Simulation summary

Calculations on Si₄C₃Ge (Cm, No. 8) (uniaxial ε_[100] = -4.5%, ε⊥ = 0) with MACE-MPA-0 (machine-learned potential) yield a total energy per atom referenced to zero strain of 25.51 meV atom⁻¹ and a tension-positive uniaxial stress of -14.69 GPa.
Calculations on HfZr₃N₄ (P6̄m2, No. 187) (-1.5% (0001) biaxial strain) with PET-OMat-S (machine-learned potential) yield a total energy per atom referenced to zero strain of 9.209 meV atom⁻¹ and an average in-plane stress (tensile positive) of -8.303 GPa.
With GGA-PBE, we obtain for GaScAl2O6 (R3) (+1.6% biaxial strain in the (11-20) plane, other dimensions held) a total energy per atom referenced to zero strain of 6.467 meV atom⁻¹ and an average in-plane stress (tensile positive) of 6.785 GPa.
With CHGNet 0.3.0 (machine-learned potential), we obtain for V₂GaN MAX phase (-2% axial strain in the [0001] direction) a total energy per atom referenced to zero strain of 1.656 meV atom⁻¹ and a tension-positive uniaxial stress of -1.474 GPa.
Calculations on Hg4Zn2Se3Te3 (Pm) (+2% biaxial strain in the (100) plane) with Stillinger-Weber (force field) yield a total energy per atom referenced to zero strain of 5.360 meV atom⁻¹ and an average in-plane stress (tensile positive) of 1.479 GPa.
Calculations on InGa2Sb3 (Imm2) (-2% biaxial strain in the (001) plane) with GGA-PBEsol yield a total energy per atom referenced to zero strain of 6.100 meV atom⁻¹ and an average in-plane stress (tensile positive) of -1.596 GPa.
With GGA-PBE, we obtain for Tl₂In₂IClBr₂ (P4mm, No. 99) (-2.4% axial strain in the [110] direction) a total energy per atom referenced to zero strain of 1.431 meV atom⁻¹ and a tension-positive uniaxial stress of -0.540 GPa.
With PBE+D3(BJ), we obtain for WMoS₂Te₂ (P3m1, No. 156) ((0001) biaxial strain, ε∥ = +4.5%, ε⊥ = 0) a total energy per atom referenced to zero strain of 52.28 meV atom⁻¹ and an average in-plane stress (tensile positive) of 8.335 GPa.
With GGA-PBEsol, we obtain for GaAlP2 (Pmn21) (-3% biaxial strain in the (001) plane) a total energy per atom referenced to zero strain of 16.44 meV atom⁻¹ and an average in-plane stress (tensile positive) of -4.403 GPa.
With PET-OMat-S (machine-learned potential), we obtain for CuPt-ordered Ga2AsSb (R3m) (+2.4% biaxial strain in the (11-20) plane) a total energy per atom referenced to zero strain of 10.38 meV atom⁻¹ and an average in-plane stress (tensile positive) of 2.452 GPa.
With LDA, we obtain for YScTa₂O₈ (C2, No. 5) (shear strain of +4.5% between the [100] and [010] directions) a total energy per atom referenced to zero strain of 4.812 meV atom⁻¹ and a shear stress σs of 3.056 GPa.
Calculations on antifluorite potassium telluride (shear strain of +5.4% between the [001] and [110] directions) with PET-MAD-S 1.6 (machine-learned potential) yield a total energy per atom referenced to zero strain of 2.563 meV atom⁻¹ and a shear stress σs of 0.347 GPa.
Calculations on CuPt-ordered InGaSb₂ (+1% (112̄0) biaxial strain) with PET-OMat-S (machine-learned potential) yield a total energy per atom referenced to zero strain of 1.662 meV atom⁻¹ and an average in-plane stress (tensile positive) of 0.769 GPa.
Calculations on antifluorite disodium oxide (shear strain of +3% between the [001] and [110] directions) with MACE-MPA-0 (machine-learned potential) yield a total energy per atom referenced to zero strain of 0.826 meV atom⁻¹ and a shear stress σs of 0.606 GPa.
Calculations on TaV₂ Laves phase (Fd3̄m, No. 227) (uniaxial ε_[001] = +1.5%, ε⊥ = 0) with GGA-PBE yield a total energy per atom referenced to zero strain of 2.501 meV atom⁻¹ and a tension-positive uniaxial stress of 3.693 GPa.
Calculations on Ta₃NbRu₄ (I4/mmm, No. 139) (+1.2% axial strain in the [001] direction) with MACE-MPA-0 (machine-learned potential) yield a total energy per atom referenced to zero strain of 2.258 meV atom⁻¹ and a tension-positive uniaxial stress of 3.761 GPa.
Calculations on a nanosheet of AlVSe₄ (strained +1.5% along both in-plane axes) with GGA-PBEsol yield a total energy per atom referenced to zero strain of 4.018 meV atom⁻¹ and an avg. in-plane σ2D (tension > 0) of 1.151 N/m.
With MACE-MPA-0 (machine-learned potential), we obtain for Hf₃N₂O₃ (Cmcm, No. 63) (+1.5% axial strain in the [001] direction) a total energy per atom referenced to zero strain of 2.216 meV atom⁻¹ and a tension-positive uniaxial stress of 3.289 GPa.
Calculations on In₃Al₃N₅P (P3m1, No. 156) (+0.8% (0001) biaxial strain) with PET-OMAD-S (machine-learned potential) yield a total energy per atom referenced to zero strain of 0.856 meV atom⁻¹ and an average in-plane stress (tensile positive) of 1.262 GPa.
Calculations on BiSb₃Se₄Te₂ (Pm, No. 6) (-1.5% (001) biaxial strain) with MACE-MPA-0+D3(BJ) (machine-learned potential) yield a total energy per atom referenced to zero strain of 2.496 meV atom⁻¹ and an average in-plane stress (tensile positive) of -0.947 GPa.
Calculations on MgZn₃O₄ (Amm2, No. 38) (uniaxial ε_[010] = -3%, ε⊥ = 0) with WC yield a total energy per atom referenced to zero strain of 5.829 meV atom⁻¹ and a tension-positive uniaxial stress of -5.331 GPa.
With Tersoff (force field), we obtain for WZ gallium(III) arsenide (+2.4% axial strain in the [112̄0] direction) a total energy per atom referenced to zero strain of 3.807 meV atom⁻¹ and a tension-positive uniaxial stress of 2.208 GPa.
With CHGNet 0.3.0 (machine-learned potential), we obtain for a nanosheet of HfZrS₄ (+1.2% uniaxial strain along the shortest lattice vector) a total energy per atom referenced to zero strain of 0.647 meV atom⁻¹ and a uniaxial membrane stress (negative in compression) of 0.425 N/m.
With GGA-PBEsol, we obtain for In₂GaAlN₄ (I4̄, No. 82) (shear strain of +4.5% between the [100] and [001] directions) a total energy per atom referenced to zero strain of 9.647 meV atom⁻¹ and a shear stress σs of 5.282 GPa.
Calculations on vacancy-ordered double perovskite cesium hexachlorotellurate (-1% axial strain in the [110] direction) with GGA-PBEsol yield a total energy per atom referenced to zero strain of 0.166 meV atom⁻¹ and a tension-positive uniaxial stress of -0.173 GPa.
Calculations on zinc-blende GaN (F-43m) (-0.75% biaxial strain in the (001) plane) with PBE+D3(BJ) (remark: doubtful: it includes the strain energy of another functional's geometry) yield a total energy per atom referenced to zero strain of -0.624 meV atom⁻¹.
With GGA-PBEsol, we obtain for AgInSe2 (P4/nmm) (+3% biaxial strain in the (001) plane, other dimensions held) (remark: doubtful) a total energy per atom referenced to zero strain of 17.82 meV atom⁻¹.
With SevenNet-l3i5 (machine-learned potential), we obtain for Nb₃Sn (niobium stannide) (Pm3̄m, No. 221) (-1.5% (111) biaxial strain) a total energy per atom referenced to zero strain of 2.595 meV atom⁻¹ and an average in-plane stress (tensile positive) of -1.538 GPa.
Calculations on PtS₂ (platinum(IV) sulfide) (P3̄m1, No. 164) ((0001) biaxial strain, ε∥ = +2%, ε⊥ = 0) with PET-MAD-S 1.6+D3(BJ) (machine-learned potential) (remark: doubtful: it relaxed to a cell whose proportions differ from the given one's by over 8%) yield a total energy per atom referenced to zero strain of 10.32 meV atom⁻¹ and an average in-plane stress (tensile positive) of 4.354 GPa.
Calculations on AuAg (Pm, No. 6) (shear strain of +1.5% between the [010] and [001] directions) with EAM (force field) yield a total energy per atom referenced to zero strain of 0.328 meV atom⁻¹ and a shear stress σs of 0.415 GPa.
Calculations on HfZrO₄ (HZO) (P4̄m2, No. 115) (-0.8% axial strain in the [001] direction) with SevenNet-l3i5 (machine-learned potential) yield a total energy per atom referenced to zero strain of 0.554 meV atom⁻¹ and a tension-positive uniaxial stress of -1.941 GPa.
Calculations on CSi₉ (Cm, No. 8) (-3.6% axial strain in the [001] direction) with SevenNet-0 (machine-learned potential) yield a total energy per atom referenced to zero strain of 9.118 meV atom⁻¹ and a tension-positive uniaxial stress of -4.431 GPa.